3-atom titanium cluster adsorbed on the α-cristobalite SiO$_{2}$(101) surface bearing 2.4 trimethylsiloxy and 2.4 OH groups per nm², most stable isomer lying flat on the surface / r2SCAN+rVV10 (remark: may include a change of the surface itself; an atom lies within the surface; the flat form may be barely stable, or a saddle) / shortest intracluster Ti–Ti distance 2.27 Å / shortest distance to a surface H atom 2.08 Å / cluster charge by Bader (QTAIM) partitioning 2.03 e / cluster net spin magnetic moment from Hirshfeld analysis 0.2 Bohr magnetons / adhesion energy relative to the free cluster frozen in its supported geometry (positive = bound) 2.83 eV
a 2-atom Ti cluster on W(110), with half a layer of O in threefold hollows (2×1), lowest form found, including any reaction with the surface / r2SCAN+rVV10 (remark: it reacts with the surface, and a lower structure may well be missing) / shortest intracluster Ti–Ti distance 2.79 Å / shortest distance to a surface O atom 1.80 Å / cluster charge by Bader (QTAIM) partitioning 3.11 e / cluster net spin magnetic moment from Hirshfeld analysis 0.0 Bohr magnetons / adhesion energy relative to the free cluster frozen in its supported geometry (positive = bound) 10.45 eV
a 6-atom Ti cluster on bare RuAl(110), lowest flat-lying form / PBEsol / shortest intracluster Ti–Ti distance 2.57 Å / shortest distance to a surface Ru atom 2.15 Å / cluster charge by Bader (QTAIM) partitioning 3.71 e / cluster net spin magnetic moment from Hirshfeld analysis 2.0 Bohr magnetons / adhesion energy relative to the free cluster frozen in its supported geometry (positive = bound) 26.09 eV